Simulation summary

r2SCAN-L run on monoclinic SrCaPtLi [No. 8] finished: electronic density of states near the Fermi level (within about 0.4 eV) = 0.567 states/eV per atom
r2SCAN+rVV10 run on FeCo2Ge2 [Pmma], Sb substituting for Ge (9-fold site), 25% Sb finished: electronic density of states near the Fermi level (within about 0.4 eV) = 0.632 states/eV per atom, spin polarization near the Fermi level = -27.37 %, net magnetic moment of the simulation cell (spin only) = 6.798 Bohr magnetons, maximum atom-resolved spin moment = 2.779 Bohr magnetons
HSE06 run on cubic Sc2Ru6B [No. 225] finished: electronic density of states near the Fermi level (within about 0.4 eV) = 0.791 states/eV per atom
r2SCAN+D3(BJ) run on trigonal TiSnTaSe6 [No. 156], substitutional As on the Se site (As_Se) (site 6 of 6), site fraction 1/24 finished: electronic density of states near the Fermi level (within about 0.4 eV) = 0.306 states/eV per atom
PBEsol run on tetragonal Sr2Au4InGa3 [No. 115], neutral missing Au atom (V_Au) (site 1 of 3), calculated in a cell of 30 atoms finished: electronic density of states near the Fermi level (within about 0.4 eV) = 0.462 states/eV per atom
HSE12s run on orthorhombic Ti7VMo4Co4 [No. 71], near configuration finished: electronic density of states near the Fermi level (within about 0.4 eV) = 0.419 states/eV per atom
r2SCAN+D3(BJ) run on trigonal Hf3ZrS7Te [No. 156], substitutional P on the S site (P_S) (site 4 of 7), site fraction 1/28 finished: electronic density of states near the Fermi level (within about 0.4 eV) = 0.158 states/eV per atom
r²SCAN run on monoclinic NbWMo2C2 [No. 4] finished: electronic density of states near the Fermi level (within about 0.4 eV) = 0.475 states/eV per atom